{"compound": "SrGa₆", "space_group": "P4/mmm", "system": "neutral hydrogen interstitial defect, Sr-rich limit, 28-atom supercell", "method": "HSE06", "remark": "doubtful: it includes the strain energy of another functional's geometry", "ΔEf [eV]": 1.6}
{"compound": "Pb4CdSTe4", "space_group": "C2/m", "system": "neutral Te vacancy (next to 3 Cd and 3 Pb), 30-atom cell, from the pure elements", "method": "r2SCAN", "ΔEf [eV]": 2.2}
{"compound": "CsTiO6I", "space_group": "P312", "system": "(11-20) surface, 7.8 Å film", "method": "PBEsol", "E_vac − E_CBM [eV]": 5.6}
{"compound": "Ba3NiGe2O8", "space_group": "P-3m1", "method": "HSE06", "remark": "doubtful", "computed widest DOS gap near the Fermi level EF [eV]": 5.025}
{"compound": "4H-Ag(112̄0)", "space_group": "P6₃/mmc", "system": "5.7 Å thick", "method": "HSE03", "remark": "doubtful", "electron work function [eV]": 4.0, "experimental value": "Ag (phase not stated): work function 4.1 eV (adjusted value, contact potential)"}
{"compound": "BiSbV2O8", "space_group": "I-4", "method": "PBEsol", "enthalpy of formation [eV atom⁻¹]": -2.0}
{"compound": "RuRhAl₂(110)", "space_group": "Fm3̄m", "system": "8.4 Å thick", "method": "HSE06", "computed electronic band gap [eV]": 0.0}
{"compound": "KTlAu2Te2", "space_group": "P-3m1", "system": "(11-20) surface, 7.0 Å film", "method": "HSE06", "ionisation energy [eV]": 4.9}